Calculated properties

gaseous RhCp(CO)(NCMe) (name: (acetonitrile)(carbonyl)(cyclopentadienyl)rhodium) was studied in ωB97M-V//ωB97X-D3(BJ), where its N 2p share of the extra electron's orbital in the rearranged anion equals 34 %, its Rh 4d share of the extra electron's orbital in the rearranged anion equals 28 %, its C 2p share of the extra electron's orbital in the rearranged anion equals 24 %, its Rh 5s share of the extra electron's orbital in the rearranged anion equals 7 %, its C 2s share of the extra electron's orbital in the rearranged anion equals 4 % and its root-mean-square radius of the extra electron's orbital in the rearranged anion equals 2.1 Å.